{"formula": "LiBeAs", "sg": "P6_3mc", "case": "(11-20) slab, 9.6 Å thick", "xc": "r2SCAN meta-GGA", "γ_surf [J m-2]": 0.86}
{"formula": "Mn3Fe", "sg": "P6_3/mmc", "case": "(10-10) slab, 12.7 Å thick", "xc": "MEAM (force field)", "γ_surf [J m-2]": 1.61}
{"formula": "AuCu3-type YSn3", "case": "(111) slab, 8.0 Å thick", "xc": "DFT-LDA", "remark": "doubtful: it includes the strain energy of another functional's geometry", "γ_surf [J m-2]": 0.62}
{"formula": "Mg2Ni3As", "sg": "P6_3/mmc", "case": "(10-10) slab, 8.6 Å thick", "xc": "HSEsol", "remark": "doubtful: it includes the strain energy of another functional's geometry", "γ_surf [J m-2]": 1.60}
{"formula": "W5Ir4Ni", "sg": "P4/mmm", "case": "(110) surface, 7.7 Å film", "xc": "DFT-LDA", "remark": "doubtful: it includes the strain energy of another functional's geometry", "γ_surf [J m-2]": 3.77}
{"formula": "CuPtSb", "sg": "Cmce", "case": "(001) slab, 9.7 Å thick", "xc": "HISS", "remark": "doubtful: it includes the strain energy of another functional's geometry", "γ_surf [J m-2]": 1.27}
{"formula": "HfCrP", "sg": "P-62m", "case": "(10-10) slab, 11.4 Å thick", "xc": "PET-OMat-S (machine-learned potential)", "γ_surf [J m-2]": 2.17}
{"formula": "Ba2LaRh", "sg": "P4/nmm", "case": "(101) slab, 12.0 Å thick", "xc": "HSE06 hybrid DFT", "remark": "doubtful: it includes the strain energy of another functional's geometry", "γ_surf [J m-2]": 0.52}